{"formula": "clean (2×2)-reconstructed InN(0001) with indium adatoms", "case": "reaction N2H4(g) → NH2* + NH2* (dissociative adsorption; NH2 goes to the In rest atom and NH2 to the In adatom) at an adatom and the nearest rest atom (bare In and bare In), 1.30 nm² slab cell", "xc": "r2SCAN+rVV10", "remark": "a structure isn't fully relaxed", "TS bond distance N-In, shorter of the two bonds formed in the reaction [angstrom]": 2.22, "TS bond distance N-In, longer of the two bonds formed in the reaction [angstrom]": 2.28, "d(N–N) at the TS (bond cleaved) [angstrom]": 1.90, "lower bound on the TS imaginary frequency [cm⁻¹]": 467}